Calculations on vanadium (V, which isn't a vacancy) on Sn's site in rutile SnO2 [P42/mnm] (net spin 0 μB at charge +1 and 1 μB at charge 0) with DD-r2SCAN (remark: such values missed their lab check) yield a relaxation energy in charge state +1, from the equilibrium geometry of charge state 0 of 0.91 eV, a Huang-Rhys parameter for charge state +1, from the relaxed geometry of charge state 0 of 24, an effective vibrational energy ħΩ of the charge +1 state along the +1/0 configuration coordinate of 31 meV, a relaxation energy in charge state 0, from the equilibrium geometry of charge state +1 of 1.24 eV, a Huang-Rhys parameter for charge state 0, from the relaxed geometry of charge state +1 of 35 and an effective vibrational energy ħΩ of the charge 0 state along the +1/0 configuration coordinate of 31 meV.